[r2SCAN on HSE06 geometries] baddeleyite-type HfO2, Sr atom occupying a Hf lattice site complexed with a Ta atom occupying a Hf lattice site (Sr_Hf–Ta_Hf), charge -2, spin 1/2, about C1 symmetry, nucleus: Hf with 7 O at 2.07 to 2.26 Å, 3.41 Å from the atom with the most spin (remark: hardly checked against measurements for such a metal; the isotropic part lacks core polarization): isotropic hyperfine coupling constant of ¹⁷⁷Hf = 7.50 MHz, dipolar ¹⁷⁷Hf hyperfine coupling constant T (A∥ = a_iso + 2T) = 0.39 MHz